Computed values

* stannite Cu2ZnGeS4 (I-42m), Ir-on-Cu substitution, 1 out of 8: r2SCAN unit cell dimension a 5.298 angstrom, lattice parameter c 10.64 angstrom, avg. dopant–NN distance (4 neighbors) 2.290 angstrom, relative variation of the volume per atom 0.778 %
* HfZr3S6 (C2/m), Se-on-S substitution (site 2 of 2), 1 out of 18: r2SCAN unit cell dimension a 6.271 angstrom, cell parameter along the b axis 10.90 angstrom, lattice parameter c 6.332 angstrom, avg. dopant–NN distance (4 neighbors) 2.708 angstrom, relative variation of the volume per atom 0.960 %
* melilite-type Eu2MgSi2O7, Y-on-Eu substitution, 1 out of 8: PBEsol unit cell dimension a 7.986 angstrom, lattice parameter c 5.046 angstrom, avg. dopant–NN distance (8 neighbors) 2.452 angstrom, relative variation of the volume per atom -1.003 %
* Rh7Si (Pmm2): r2SCAN unit cell dimension a 4.334 angstrom, cell parameter along the b axis 5.395 angstrom, lattice parameter c 4.645 angstrom, crystallographic density Dx 11.44 g/cm³, mean nearest-neighbour distance 2.658 angstrom, average distance from Si to its 12 nearest neighbors 2.674 angstrom
* RhPO5 (C2/c): r2SCAN unit cell dimension a 6.506 angstrom, cell parameter along the b axis 8.073 angstrom, lattice parameter c 6.958 angstrom
* Ti5Ge3 (P6_3/mcm), Pt-on-Ti substitution (8-fold site), 1 out of 20: r2SCAN unit cell dimension a 7.542 angstrom, lattice parameter c 5.198 angstrom, avg. dopant–NN distance (8 neighbors) 2.675 angstrom, relative variation of the volume per atom -0.141 %
* La4P3F (Cmmm): r2SCAN unit cell dimension a 8.370 angstrom, cell parameter along the b axis 11.76 angstrom, lattice parameter c 4.200 angstrom
* TaNb4Cu4Si4 (I4/m), Ag-on-Cu substitution, 1 out of 8: r2SCAN unit cell dimension a 10.22 angstrom, lattice parameter c 3.612 angstrom, avg. dopant–NN distance (12 neighbors) 2.715 angstrom, relative variation of the volume per atom 1.681 %